DFT results

compound  symmetry  case  functional  result
SrCa3Au4As4  C2/m  -  DFT (r2SCAN)  highest zone-centre vibration of the computed cell 209.8 cm⁻¹
Sb2OSe2  C2/m, no. 12  -  r²SCAN+D3(BJ)  density 5.804 g/cm³; mean distance to the nearest neighbour 2.362 Å; lattice constant a 11.37 Å; lattice constant b 4.106 Å; lattice constant c 10.53 Å; β of the conventional cell 103.6 °
AlN  F-43m, no. 216  -1.5% axial strain along [111] at fixed cross-section  MACE-MPA-0 (machine-learned potential)  energy relative to the unstrained cell 3.297 meV/atom; uniaxial stress, positive in tension -6.668 GPa
alpha-PbO2-type SnO2  Pbcn  +0.8% biaxial strain in the (001) plane  CHGNet 0.3.0 (machine-learned potential)  energy relative to the unstrained cell 0.975 meV/atom; mean in-plane stress, positive in tension 1.526 GPa